Calculations on the band of the O-H stretch of hydrogen-bonded OH bonded to Si (the 4th highest in wavenumber of 4 such; one mode per cell) at the reacting site before the step Si-O-H* + HfCl4 → Si-O-HfCl3* + HCl (earlier: SiCl4 binds at O-H and loses Cl as HCl, then H2O replaces the grafted group's Cl with OH, releasing HCl (three times)) on OH-terminated α-cristobalite SiO₂(101) with 4.9 single Si-OH groups per nm² (in-plane cell area of 1.6 nm²) with rev-vdW-DF2 (remark: such values missed their lab check in r2SCAN+rVV10) yield a wave number (harmonic) of 3262 1/cm.